Computed values

Task: estimate the SCAN result for InAg2Sc [Fm-3m].
Answer: density of states within about 0.2 eV of the Fermi level 0.359 states/eV per atom and mean Fermi velocity 6.629 10⁵ m/s

Task: estimate the HSEsol result for NbAu2 [I4/mmm].
Answer: density of states within about 0.2 eV of the Fermi level 0.433 states/eV per atom and mean Fermi velocity 5.437 10⁵ m/s

Q: What does AM05 give for LiO8 [C2] (biaxially strained by -2.4% in the (001) plane)?
A: The density of states within about 0.2 eV of the Fermi level is 0.252 states/eV per atom.

Task: estimate the WC result for Sn4Ag [Ccce] (remark: doubtful).
Answer: density of states within about 0.2 eV of the Fermi level 0.480 states/eV per atom

Q: What does PBEsol+SOC give for Au2In [Fd-3m] (remark: doubtful)?
A: The density of states within about 0.2 eV of the Fermi level is 0.462 states/eV per atom.

Task: estimate the DFT-LDA result for TaGe [P-6m2].
Answer: density of states within about 0.2 eV of the Fermi level 0.415 states/eV per atom and mean Fermi velocity 6.499 10⁵ m/s

Task: estimate the PBEsol+SOC result for CoTi2Si [F-43m].
Answer: density of states within about 0.2 eV of the Fermi level 0.362 states/eV per atom, largest spin moment on one atom 1.381 μB and largest orbital moment on one atom, in size 0.003 μB

Q: What does r²SCAN give for CV2 [P-3m1] (strained +5.4% in shear between [0001] and [1-100])?
A: The density of states within about 0.2 eV of the Fermi level is 0.495 states/eV per atom, the mean Fermi velocity is 2.758 10⁵ m/s, the energy relative to the unstrained cell is 3.932 meV/atom and the shear stress is 0.885 GPa.

Task: estimate the GGA-PBEsol result for Ga2NP [R3m] (under uniaxial strain of +1% in the [1-100] direction).
Answer: density of states within about 0.2 eV of the Fermi level 0.079 states/eV per atom, Drude plasma energy (mean over directions) 1.570 eV, resistivity times mean free path, ρλ (mean over directions) 89.43 10⁻¹⁶ Ω m², energy relative to the unstrained cell 0.614 meV/atom and uniaxial stress, positive in tension 1.326 GPa

Task: estimate the WC result for Al2Rh3Ba [P6/mmm].
Answer: density of states within about 0.2 eV of the Fermi level 0.381 states/eV per atom

Task: estimate the r²SCAN+SOC result for FeCo2Ga [Fm-3m] (+2.4% biaxial strain in the (001) plane).
Answer: density of states within about 0.2 eV of the Fermi level 0.448 states/eV per atom, largest spin moment on one atom 2.938 μB and largest orbital moment on one atom, in size 0.041 μB

Task: estimate the r²SCAN+rVV10 result for In2Rh [P4/mmm].
Answer: density of states within about 0.2 eV of the Fermi level 0.456 states/eV per atom and mean Fermi velocity 7.586 10⁵ m/s